Calculated properties

According to r²SCAN+rVV10, an In atom (in C2H6In; bonded to 2 C, and to O and F of the surface) of reacted InMe3 (split into C2H6In (on F and O) and CH3 (on Zn)) on wurtzite ZnO(10-10) bearing 11.9 F per nm² after fluorination (at a coverage of 0.75/nm²) (remark: the surface is metastable, as it has a lower form; other products may be lower) has a distance from In to its nearest bonded C neighbour of 2.13 Å, a length of the longest indium–carbon bond of 2.15 Å, a r(In_ads–O_surf) of 2.22 Å, a r(In_ads–F_surf) of 2.32 Å and a perpendicular height above the outermost heavy atom of the adsorbate-free substrate of 0.5 Å.